Simulation summary

Ni2Fe2Co2Pd in Pm
functional: DFT (r2SCAN)
remark: doubtful: it includes the strain energy of another functional's geometry
energy of mixing from Ni2Fe2Co3 and Ni2Fe2Pd3 in the R3m structure: 29.33 meV/atom